rhombohedral ordered In0.5Ga0.5O (R-3m, rhombohedral) by r2SCAN => modulus of rigidity 83 GPa, modulus of elasticity in tension 211 GPa